Computed values

Compound & System & Functional & Remark & Minimum bond distance r$_{min}$(Si–N) [Å] & Longest Si–N bond [Å] & d(Si–F_ads) [Å] \\
\hline
clean β-Si$_{3}$N$_{4}$(0001) slab & surface Si atom (bonded to 3 N, and to F of the adsorbate; 0.4 Å below the adsorbate-free surface's top heavy atom) beside intact adsorbed hexafluorobutadiene, adsorbed at a surface density of 0.67 × 10¹⁴ per cm² & r2SCAN+rVV10 & the surface is metastable, as it has a lower form; at best metastable, as a reacted form is lower & 1.67 & 1.73 & 1.83 \\